compound & symmetry & functional & bulk modulus [GPa] \\
\hline
SrCaSe4 & C2/m & MACE-MPA-0 (machine-learned potential) & 31 \\